Simulation summary

clean W(110), inhibitor layer of trimethylamine (bound by NMe3 → C3H8N* + ½ H2), 1.48 nm² supercell, coverage of 0.7 molecules/nm² by r²SCAN+rVV10 => mean length of the N-W bonds to the surface 2.23 Å, mean length of the C-W bonds to the surface 2.45 Å, mean Bader charge of a molecule's largest adsorbed fragment -0.48 e, change in the cell's dipole moment from the uninhibited surface (positive if its positive end points outward) 0.68 e Å